Simulation summary

orthorhombic BeInF₃ (Pnma, #62), (021)-oriented surface by r2SCAN+rVV10 → surface energy 0.3 J m⁻²
rhombohedral LiAc₂Rh₃ (R-3m, #166), (10-11)-oriented surface by r2SCAN meta-GGA → surface energy 0.9 J m⁻²